Calculated properties

(100)-oriented In3PAsSb surface [Imm2], 4.4 Å film; vdW-DF-cx (remark: doubtful: it includes the strain energy of another functional's geometry); surface energy σ 0.53 J m-2
(11-20)-oriented ferroelectric LiNbO3 surface [R3c], 10.1 Å film; HSE06@PBE; CBM depth below vacuum 3.06 eV; vs observed: LiNbO3 (R3c): electron affinity = 1.5 eV